First-principles data

RuF5 adsorbed on Ru(0001) precovered with 23.6 B per nm², 1.02 nm² cell; rev-vdW-DF2 (remark: the surface itself rearranges; the layer rearranges into a higher form than its reference, and a lower one may exist; an adsorbed state may be short-lived; it may split as it lands; the layer has a lower arrangement that the search missed; the search may have missed a lower arrangement of the layer); d$_{min}$(Ru–B), adsorbate Ru to surface B 2.00 Å; d$_{min}$(F–B), adsorbate F to surface B 1.40 Å; maximum Ru–F bond distance in the adsorbate 2.15 Å